Calculated properties

| Formula | Space group | Functional | Result |
|---|---|---|---|
| AgLi2LaP2 | P-3m1 | PET-MAD-S 1.6 (machine-learned potential) | volume 18.1 Å³ per atom |
| ZrP2O6F2 | P-3m1 | HSE06+D3(BJ) | theoretical smallest direct gap 6.090 eV; shear modulus (Hill average) 30.52 GPa; Young's modulus (Hill average) 72.79 GPa; elastic constant C11 169.4 GPa; elastic constant C12 57.53 GPa; elastic constant C13 17.79 GPa |